Simulation summary

β-Si3N4(10-10) with 4.5 NH2 and 4.5 NH per nm², reaction NH2* + HCOOH → O2CH* + NH3 (surface group's replacement), 1.32 nm² cell | HSE06-D3(BJ)//r2SCAN+rVV10 (remark: not checked against measurements; a barrierless path may exist) | forward reaction barrier from the adsorbed state: 1.06 eV | transition-state energy relative to the separated reactants: 0.13 eV | E_a,rev (from adsorbed products): 1.04 eV
α-cristobalite SiO2(101) with 4.9 single silanols per nm², reaction O-Si(nPr)(OMe)2* + H → O-Si(nPr)(OMe)* + MeOH (ligand's removal by a hydrogen atom; following O-H* + Si(nPr)(OMe)3 → O-Si(nPr)(OMe)2* + MeOH; the grafted Si is bonded to one O of the surface), 1.63 nm² cell | HSE06-D3(BJ)//r2SCAN+rVV10 (remark: not checked against measurements) | forward reaction barrier from the adsorbed state: 1.36 eV | transition-state energy relative to the separated reactants: 1.34 eV | E_a,rev (from adsorbed products): 0.88 eV | overall kinetic barrier for reaction and desorption (largest cumulative climb between any state and a later one): 1.36 eV
(001)-(2×1) surface of Si0.5Ge0.5, hydrogen-terminated away from the reaction site, reaction Si2H6(g) → SiH3* + SiH3* (dissociative adsorption) at the two atoms of one dimer (bare Si and bare Si), surface cell area 2.46 nm² | ωB97M-V//r2SCAN+rVV10 (remark: r2SCAN+rVV10 missed its lab check on barriers; one random arrangement of the alloy) | forward reaction barrier from the adsorbed state: 0.47 eV | transition-state energy relative to the separated reactants: -0.12 eV | activation energy of the reverse reaction: 2.66 eV | effective energy barrier (largest climb from any state to any later state on the path): 0.47 eV
β-ZrF4 (-111) surface, ligand transfer F* + Hacac → acac* + HF, which hands acac to a top Zr atom (originally bonded to 6 F), surface unit cell of 1.80 nm² | ωB97M-V//r2SCAN+rVV10 (remark: r2SCAN+rVV10 missed its lab check on barriers; a higher saddle may lie on the way; the barrier may be largely the molecule's release from another site) | intrinsic barrier from the adsorbed state: 1.07 eV | transition-state energy relative to the separated reactants: -0.54 eV | reverse activation barrier relative to the adsorbed products: 0.12 eV | overall barrier height with desorption, max(E_j − E_i) for state j after state i: 1.13 eV
H-Si(111) surface with each top Si atom singly terminated, etch step (*Si)GeH2Cl → *SiH + GeHCl(g) (GeHCl leaving), 1.15 nm² supercell | r2SCAN+rVV10 (remark: this method missed its lab check on barriers; a lower path may exist; the products lie above the transition state; the saddle covers only part of the step) | E_act: 1.45 eV | overall barrier height (greatest energy of any state above any preceding one, desorption steps included): 1.68 eV
bare W(110), reaction ZrCp(NMe2)3 → C11H22N3Zr* + H* (by C-H scission; ZrCp(NMe2)3 = (cyclopentadienyl)tris(dimethylamido)zirconium) at a full inhibitor layer of aniline (bound by aniline → C6H6N* + ½ H2; 2.0 per nm²), 1.48 nm² cell | optB88-vdW//r2SCAN+rVV10 (remark: not checked against measurements; its electronic state is in doubt) | transition-state energy relative to the adsorbed state: 0.75 eV
Ge(110):H, reaction Si3H8(g) + H* → Si2H5* + SiH4(g) (exchange with a surface group; the molecule's Si atom gives one of its own H atoms to the leaving group, and takes the surface's) at a surface Ge atom, surface cell area 1.36 nm² | RPBE//r2SCAN+rVV10 (remark: not checked against measurements) | forward reaction barrier from the adsorbed state: 1.76 eV | transition-state energy relative to the separated reactants: 1.99 eV | E_a,rev (from adsorbed products): 1.90 eV | overall kinetic barrier for reaction and desorption (largest cumulative climb between any state and a later one): 1.99 eV
m-ZrO2(-111) surface hydroxylated with 4.5 bridge-bonded OH per nm², reaction O-H* + Hf(NEtMe)4 → O-Hf(NEtMe)3* + HNEtMe (first ligand exchange), surface cell area 1.33 nm² | HSE06-D3(BJ)//r2SCAN+rVV10 (remark: r2SCAN+rVV10 missed its lab check on barriers; crowded by its periodic images) | forward reaction barrier from the adsorbed state: 0.31 eV | transition-state energy relative to the separated reactants: -2.15 eV | E_a,rev (from adsorbed products): 0.93 eV
clean Si(001)-2×1 with one P atom just underneath the site, reaction GeH4(g) → GeH3* + H* (dissociative adsorption) at the two atoms of one dimer (bare Si and bare Si), surface cell area 2.36 nm² | r2SCAN+rVV10 (remark: this method missed its lab check on barriers) | forward reaction barrier from the adsorbed state: 0.31 eV | transition-state energy relative to the separated reactants: -0.11 eV | activation energy of the reverse reaction: 2.36 eV
clean GaAs(110), reaction Al(CH3)3(g) → Al(CH3)2* + CH3* (dissociative adsorption; Al(CH3)2 goes to the As atom and CH3 to the Ga atom) at two bonded surface atoms (bare Ga and bare As), 1.35 nm² cell | HSE06-D3(BJ)//r2SCAN+rVV10 (remark: r2SCAN+rVV10 missed its lab check on barriers) | forward reaction barrier from the adsorbed state: 0.25 eV | transition-state energy relative to the separated reactants: -1.17 eV | activation energy of the reverse reaction: 0.38 eV
Ir(111) whose terrace holds 1.0 O atoms per nm², etch step *Ir + *O → IrO(g) (the Ir is an adatom, and takes O from the terrace), surface unit cell of 1.02 nm² | r2SCAN+rVV10 (remark: not checked against measurements; a higher saddle may lie on the way) | kinetic barrier: 0.66 eV | reverse activation barrier relative to the adsorbed products: 0.71 eV
hydroxylated monoclinic HfO2(-111), with 2.3 terminal OH and 2.3 bridging OH per nm², reaction O-H* + SiMe3(NMe2) → O-SiMe3* + HNMe2 (first ligand exchange), 1.31 nm² cell | ωB97M-V//r2SCAN+rVV10 (remark: r2SCAN+rVV10 missed its lab check on barriers; other bonds change too; the barrier may be largely the molecule's release from another site) | forward reaction barrier from the adsorbed state: 0.77 eV | transition-state energy relative to the separated reactants: -0.56 eV | E_a,rev (from adsorbed products): 1.04 eV | overall kinetic barrier for reaction and desorption (largest cumulative climb between any state and a later one): 0.77 eV
clean molybdenum (110) surface, reaction [C4H9O3P]H* + MoOCl4 → [C4H9O3P]MoOCl3* + HCl at a full inhibitor layer of butylphosphonic acid (bound by BuPO3H2 → PC4H10O3* + ½ H2; 5.9 per nm²), less one molecule per cell,, 1.54 nm² surface unit cell | optB88-vdW//r2SCAN+rVV10 (remark: not checked against measurements; from a constrained structure, not a true saddle; its electronic state is in doubt; the adsorbed precursor is ionized, so this holds only at about one per cell; the reference layer relaxed to a lower form) | transition-state energy relative to the adsorbed state: 3.44 eV
H-covered 4H-SiC(000-1) with bilayer steps, apart from the reacting sites, reaction SiCl3CH3(g) → SiCl2CH3* + Cl* (dissociative adsorption; SiCl2CH3 goes to the C atom and Cl to the Si atom) at an atom of a step's edge and the lower terrace's nearest (bare Si and bare C), surface cell area 2.62 nm² | HSE06-D3(BJ)//r2SCAN+rVV10 (remark: r2SCAN+rVV10 missed its lab check on barriers) | forward reaction barrier from the adsorbed state: 0.38 eV | transition-state energy relative to the separated reactants: -0.41 eV | activation energy of the reverse reaction: 1.15 eV | effective energy barrier (largest climb from any state to any later state on the path): 0.38 eV
fluorinated α-Al2O3(0001), with 10.2 F per nm², ligand transfer F* + Al(CH3)3 → CH3* + AlF(CH3)2, which hands CH3 to a top Al atom (originally bonded to 2 O and 2 F), 1.37 nm² cell | rev-vdW-DF2//r2SCAN+rVV10 (remark: r2SCAN+rVV10 missed its lab check on barriers; a higher saddle may lie on the way; the saddle may be that of another motion; the starting site has a lower form) | intrinsic barrier from the adsorbed state: 0.11 eV | transition-state energy relative to the separated reactants: -1.13 eV | reverse activation barrier relative to the adsorbed products: 0.27 eV | overall barrier height with desorption, max(E_j − E_i) for state j after state i: 0.92 eV